DFT results

B3LYP predicts that InAl26P27 (F-43m, cubic) has a calculated band gap of 2.97 eV.